Ge–Si bond-breaking reaction in the etching of SiGe by aqueous OH⁻ with N(CH3)4⁺, modeled by the GeH(SiH3)(OH)-SiH3 cluster, 3 extra explicit H2O, [preassociated etchant] = 1 M, direct route, no adduct by LC-ωPBE-D3(BJ)/SMD//B3LYP-D4 (remark: this method missed its lab check; the change with temperature is unreliable; ωB97M-V's barriers for Ge and SiGe are far above those from measured etch rates) => log10 of the Eyring rate per bond in s⁻¹ (80 °C, 1 mol/L of preassociated etchant) -2.8
borosilicate glass B-O scission by H3PO4 (aqueous, cluster model BF2-OSi(OH)3), 3 additional explicit H₂O, etchant at 1 mol L⁻¹, associative reaction path by LC-ωPBE-D3(BJ)/SMD//B3LYP-D4 (remark: this method missed its lab check; rough, as its top isn't a saddle) => log10 of the Eyring rate per bond in s⁻¹ (25 °C, 1 mol/L of etchant) -1.6